{"compound": "In2BiAs", "space_group": "#122", "method": "r2SCAN+rVV10", "band centre from the Fermi level (filled shells, Bi 6p) [eV]": -2.34, "electrons per atom (filled shells, As 4s)": 1.5, "band centre from the Fermi level (filled shells, As 4s) [eV]": -11.04, "electrons per atom (filled shells, As 4p)": 3.7, "band centre from the Fermi level (filled shells, As 4p) [eV]": -3.04}